Q: What does PBEsol ΔSCF on r²SCAN+rVV10 geometries give for an N atom (in C6H19HfN4; bonded to 2 C and Hf; one of 2 alike) of the adsorbed product of the step N-Hf(NEtMe)3* + N2H4 → N-Hf(NEtMe)2(NHNH2)* + HNEtMe (earlier: Hf(NEtMe)4 binds at N-H and loses NEtMe as HNEtMe) on β-Si$_{3}$N$_{4}$(0001) surface with 6.0 NH$_{2}$ and 6.0 NH groups per nm² (adsorption density 0.67 nm⁻²) (remark: not checked against measurements; the product may have lower forms)?
A: The XPS chemical shift of N 1s referenced to N bonded to 2 C and one Hf in TEMAHf vapor is -1.51 eV.

Task: estimate the r2SCAN result for S on O's site in InGaZnO4 in P2/m (with its cations ordered, on the O site with 2 Ga + 2 Zn neighbours at a mean 2.03 Å, net spin 1 μB at charge +1 and 0 μB at charge 0, in a metastable form at charge 0) (remark: one charge is never the lowest (negative U); such values missed their lab check).
Answer: effective phonon energy ħΩ in charge state +1, along the +1/0 configuration coordinate 25 meV, Franck–Condon shift d$_{FC}$ in charge state 0, from the geometry of charge state +1 0.55 eV, Huang–Rhys factor in charge state 0, starting from the geometry of charge state +1 14, effective phonon energy ħΩ in charge state 0, along the +1/0 configuration coordinate 28 meV and emission bandwidth at 0 K for electron capture by a center of charge +1 0.39 eV

Q: What does r²SCAN+rVV10 give for phenylphosphonic acid adsorbed on methylated amorphous SiO$_{2}$ with 2.8 × 10¹⁴ Si-CH$_{3}$/cm² and 1.4 × 10¹⁴ OH/cm² (SiOCH model) (A = 1.45 nm² per cell) (remark: one patch of a glass that a learned potential made; the slab may have a lower form)?
A: The minimum interatomic distance between O of the adsorbed molecule and H of the substrate surface is 1.72 Å, the minimum interatomic distance between H of the adsorbed molecule and O of the substrate surface is 1.80 Å and the total Bader charge of the adsorbed molecule is -0.01 e.

Q: What does ωB97M-V//ωB97X-D3(BJ) give for the gas-phase dissociative electron attachment e⁻ + SnMeBr → SnMe⁻ + Br (remark: not checked against measurements)?
A: The thermodynamic threshold energy at 0 K is 2.54 eV.

Q: What does r²SCAN ΔSCF on r²SCAN+rVV10 geometries give for a Cl atom (in C10H10ClHf; bonded to Hf, and to Hf of the surface) of the adsorbed product of the step O-H* + HfCp2Cl2 → O-Hf(C5H5)2Cl* + HCl on hydroxylated m-HfO$_{2}$($\bar{1}$11) slab with 2.3 singly coordinated and 2.3 bridge-bonded OH groups per nm² of surface (adsorption density 0.76 nm⁻²) (remark: not checked against measurements; the product may have lower forms)?
A: The core-level Cl 2p3/2 binding-energy shift (relative to Cl bonded to Hf in gaseous HfCp2Cl2) is -0.07 eV, the initial-state part of the Cl 2p3/2 shift (relative to Cl bonded to Hf in gaseous HfCp2Cl2) is 0.97 eV and the final-state (screening) part of the Cl 2p3/2 shift (relative to Cl bonded to Hf in gaseous HfCp2Cl2) is -1.04 eV.

Task: estimate the r²SCAN+rVV10 result for Si$_{2}$H$_{6}$(ads) on clean Ti(0001) (coverage 0.84 per nm², reacted: split into Si2H2 (on Ti) and 4 × H (on Ti), 4 Si-H bonds opened) (remark: the slab's magnetism is unchecked; the slab's magnetism is probably much exaggerated; some Bader basins are ill defined).
Answer: Bader charge of the adsorbate, summed over its original atoms -4.74 e

Task: estimate the optB88-vdW//rev-vdW-DF2 result for the surface reaction CHCNC_ads → CHC_ads + CN_ads over Ru(10$\bar{1}$5) (remark: not checked against measurements).
Answer: reaction energy with each species adsorbed separately -1.76 eV

Q: What does r2SCAN give for the lithium–tin complex (Li$_{Ga}$–Sn$_{Ga}$) in wurtzite GaN (charge 0, C1 symmetry, local vibrational mode: the 5th highest of 5, in a phonon gap)?
A: The proportion of the vibrational mode's kinetic energy localised on the lithium of the defect is 0.71, the fractional contribution to the kinetic energy of the mode from one nitrogen atom located 2.19 Å from the defect lithium is 0.04 and the vibration angle of the defect's Li atom with respect to the c-axis is 78 degrees.